compound; system; method; remark; result
bimolecular gas-phase exchange MoI₄ + BCl₃ → MoClI₃ + BCl₂I; -; ωB97X-D3(BJ); -; "Mo-Cl bond length in the first product (bond formed by the reaction) 2.22 angstrom; first-product Mayer bond order for the newly created Mo–Cl bond 1.13; Mo Hirshfeld charge (first product) 0.41 e; length of the new boron–iodine bond in the second reaction product 2.11 angstrom; BO_Mayer(B–I) of the new bond in product 2 1.32; q(B) (Hirshfeld, second product) 0.11 e"
gas-phase adduct of MoO(CH₃O)₃Cl with CH₃OH preceding protonolysis to MoO(CH₃O)₄ and HCl; spin multiplicity 1; ωB97X-D3(BJ); -; "d(Mo–Cl) for the bond broken by the reaction 2.42 angstrom; Mayer bond order for the molybdenum–chlorine bond that undergoes cleavage in the reaction 0.87; d(H–O) for the bond broken by the reaction 0.97 angstrom; Mayer bond order for the hydrogen–oxygen bond that undergoes cleavage in the reaction 0.93; Mo-O bond distance (bond that forms during the reaction) 2.44 angstrom; MBO of the Mo–O bond that forms in the reaction 0.27"
the gas-phase insertion MoO2Cl2 + SiHCl → MoO2(SiHCl2)Cl; -; ωB97X-D3(BJ); a species has a lower, rearranged form; "molybdenum–chlorine distance across the broken bond in the product 3.66 angstrom; residual Mo···Cl Mayer bond order in the product after cleavage of that bond 0.05; product Mo-Si bond length (bond formed by the reaction) 2.54 angstrom; Mayer bond order (MBO) of the newly formed Mo–Si bond in the product 0.89; product Si-Cl bond length (bond formed by the reaction) 2.04 angstrom; Mayer bond order (MBO) of the newly formed Si–Cl bond in the product 1.18"
the reactant complex of the gas-phase protolysis MoCl4F + HF → MoCl3F2 + HCl; doublet; ωB97X-D3(BJ); -; "d(Mo–Cl) for the bond broken by the reaction 2.33 angstrom; Mayer bond order for the molybdenum–chlorine bond that undergoes cleavage in the reaction 1.00; d(H–F) for the bond broken by the reaction 0.94 angstrom; Mayer bond order for the hydrogen–fluorine bond that undergoes cleavage in the reaction 0.90; Mo-F bond distance (bond that forms during the reaction) 2.48 angstrom; MBO of the Mo–F bond that forms in the reaction 0.21"